Simulation summary

At the WC level, the Ni-Pd-Ag-In compound NiPdAgIn (Pmmm, #47) (remark: doubtful) shows an average vF of 4.791 10⁵ m/s.

According to DFT-LDA, Ir3Rh (Pm-3m) (remark: doubtful) has an average vF of 5.833 10⁵ m/s.

At the HSE06 hybrid DFT level, L12 Ti3Al (Pm-3m) (remark: doubtful) shows an average vF of 3.244 10⁵ m/s.

According to WC, the Cd-La-Au-Ga compound CdLaAuGa (F-43m, #216) (remark: doubtful) has an average vF of 8.387 10⁵ m/s.